Computed values

Within MGGAC, Ge substituting for Se in wurtzite MgSe in P63mc (1 in 24) is found to have a total spin moment per cell of 1.993 Bohr magnetons and a maximum spin magnetic moment on a single atom of 0.627 Bohr magnetons.
Within PBEsol, a Sb-for-S substitution (Sb_S) (site 6 of 6) in Cd4Hg3S6Se in P1, No. 1 (substitution level 1/12) (remark: doubtful) is found to have a total spin moment per cell of 0.186 Bohr magnetons and a maximum spin magnetic moment on a single atom of 0.038 Bohr magnetons.
In substituting for As in CdAs2 in I4122 (1 in 16) was studied in SCAN+rVV10, where its total spin moment per cell equals 0.015 Bohr magnetons and its maximum spin magnetic moment on a single atom equals 0.000 Bohr magnetons.
V substituting for Sc (site 3 of 3) in B-type Sc2O3 in C2/m (1 in 12) was studied in WC, where its total spin moment per cell equals 2 Bohr magnetons and its maximum spin magnetic moment on a single atom equals 1.396 Bohr magnetons.
An As-for-Se substitution (As_Se) (site 2 of 3) in Cd6S2Se3Te in Cm, No. 8 (substitution level 1/9) was studied in HSE06 (remark: doubtful), where its total spin moment per cell equals 0.250 Bohr magnetons and its maximum spin magnetic moment on a single atom equals 0.038 Bohr magnetons.
Within r2SCAN+D3(BJ), a Zn-for-Ga substitution (Zn_Ga) in perovskite YGaO3 in Pnma, No. 62 (substitution level 1/8) is found to have a total spin moment per cell of 1 Bohr magnetons and a maximum spin magnetic moment on a single atom of 0.182 Bohr magnetons.
A Bi-for-Mg substitution (Bi_Mg) (site 1 of 2) in ordered Mg0.5Cd0.5Te in R3m, No. 160 (substitution level 1/8) was studied in r2SCAN+D3(BJ), where its total spin moment per cell equals 1 Bohr magnetons and its maximum spin magnetic moment on a single atom equals 0.419 Bohr magnetons.
A B-for-Si substitution (B_Si) in Cu2MnSiSe4 in I-42m, No. 121 (substitution level 1/4) was studied in SOGGA, where its total spin moment per cell equals 19 Bohr magnetons and its maximum spin magnetic moment on a single atom equals 4.175 Bohr magnetons.
Neutral interstitial O (O_i) in La3MnGaS7 in P63, No. 173 (24-atom supercell) was studied in LDA+U (remark: not the ground state), where its total spin moment per cell equals 10 Bohr magnetons and its maximum spin magnetic moment on a single atom equals 4.426 Bohr magnetons.
Within LDA, a H-for-O substitution (H_O) in germanium monoxide (GeO) in Pca21, No. 29 (substitution level 1/16) is found to have a total spin moment per cell of 1 Bohr magnetons and a maximum spin magnetic moment on a single atom of 0.392 Bohr magnetons.
A Sb-for-Se substitution (Sb_Se) (site 2 of 2) in Ca5MnSe6 in C2/m, No. 12 (substitution level 1/18) was studied in r2SCAN, where its total spin moment per cell equals 14 Bohr magnetons and its maximum spin magnetic moment on a single atom equals 4.641 Bohr magnetons.
Within r2SCAN, a neutral Ga-on-Cu antisite (Ga_Cu) in PdCuGaO4 in Imma, No. 74 (28-atom supercell) (remark: doubtful: the moment doesn't fit the electron count, so bands are partly filled on this k-mesh) is found to have a total spin moment per cell of 1.886 Bohr magnetons and a maximum spin magnetic moment on a single atom of 0.449 Bohr magnetons.
Within HISS, neutral interstitial F (F_i) in 2H-silver nickelate in P63/mmc, No. 194 (32-atom supercell) is found to have a total spin moment per cell of 9 Bohr magnetons.
Within LMBJ, a neutral Ta-on-Si antisite (Ta_Si) (site 2 of 2) in LaSi2TaO8 in I-4, No. 82 (24-atom supercell) is found to have a total spin moment per cell of 1 Bohr magnetons and a maximum spin magnetic moment on a single atom of 0.378 Bohr magnetons.
A neutral vacancy on the Ga sublattice (V_Ga) (site 1 of 3) in Ga3BN3P in P3m1, No. 156 (32-atom supercell) was studied in PBEsol (remark: doubtful: the moment doesn't fit the electron count, so bands are partly filled on this k-mesh), where its total spin moment per cell equals 2 Bohr magnetons and its maximum spin magnetic moment on a single atom equals 0.476 Bohr magnetons.
A vanadium-for-Cd substitution in cadmium cyanamide (CdCN2) in R-3m, No. 166 (with 6.25% vanadium) was studied in HLE16, where its total spin moment per cell equals 2.999 Bohr magnetons and its maximum spin magnetic moment on a single atom equals 2.908 Bohr magnetons.
A P-for-O substitution (P_O) (site 2 of 3) in Cs3HSe2O8 phase III (with 12.5% phosphorus) was studied in mBJ, where its total spin moment per cell equals 1 Bohr magnetons and its maximum spin magnetic moment on a single atom equals 0.442 Bohr magnetons.
Cd substituting for Al (site 2 of 4) in ScIn3Al4N8 in P3m1 (25% Cd) was studied in WC (remark: doubtful: the moment doesn't fit the electron count, so bands are partly filled on this k-mesh), where its total spin moment per cell equals 0.750 Bohr magnetons and its maximum spin magnetic moment on a single atom equals 0.792 Bohr magnetons.
Within TASK, a neutral H interstitial in CsCdVCl6 in P312 (27-atom cell) is found to have a total spin moment per cell of 7 Bohr magnetons and a maximum spin magnetic moment on a single atom of 2.435 Bohr magnetons.
A Zn-for-In substitution (Zn_In) in InGaAl4P6 in P3m1, No. 156 (substitution level 1/4) was studied in HSE06 (remark: doubtful), where its total spin moment per cell equals 0.000 Bohr magnetons and its maximum spin magnetic moment on a single atom equals 0.000 Bohr magnetons.
A neutral vacancy on the Al sublattice (V_Al) (site 1 of 4) in GaAl4B3N8 in Cm, No. 8 (32-atom supercell) was studied in EV93 (remark: doubtful: the cell, or its vacuum, may be too small for this result), where its total spin moment per cell equals 0.997 Bohr magnetons and its maximum spin magnetic moment on a single atom equals 0.493 Bohr magnetons.
Na substituting for Sr in SrV2O5 in P21/m (1 in 4) was studied in r2SCAN (remark: doubtful), where its total spin moment per cell equals 0.011 Bohr magnetons and its maximum spin magnetic moment on a single atom equals 0.760 Bohr magnetons.
Within PBEsol, neutral interstitial H (H_i) in Cs2ThBr5I in I4mm, No. 107 (36-atom supercell) is found to have a total spin moment per cell of 1 Bohr magnetons and a maximum spin magnetic moment on a single atom of 0.769 Bohr magnetons.
A Zn-for-As substitution (Zn_As) in KNa2AsI6 in R3, No. 146 (substitution level 1/4) was studied in r2SCAN+D3(BJ), where its total spin moment per cell equals 1 Bohr magnetons and its maximum spin magnetic moment on a single atom equals 0.098 Bohr magnetons.